crystal  space group  system  method  remark  a_iso(⁹¹Zr) [MHz]
monoclinic zirconia  P21/c  point defect Rh_{Zr}, charge +2, spin 3/2, about C1 symmetry, nucleus: Zr with 7 O at 2.03 to 2.29 Å, 3.8 Å from the atom with the most spin  DD-PBE0 on HSE06 geometries  hardly checked against measurements for such a metal; a lower, rearranged state exists; the isotropic part is numerically unsure by about 3 MHz; the isotropic part lacks core polarization  3.10